Computed values

PBEsol on HSE06 geometries predicts that a Sr substitutional on Ga in wurtzite gallium nitride (charge +1, spin 1, about Cs symmetry, nucleus: Ga with 4 N at 1.93 to 1.95 Å, 3.33 Å from the atom with the most spin, mean of 2 alike) (remark: the isotropic part lacks core polarization) has an isotropic ⁶⁹Ga hyperfine coupling a of -6.93 MHz and an axial ⁶⁹Ga hyperfine coupling b (A∥ = a + 2b) of 0.20 MHz.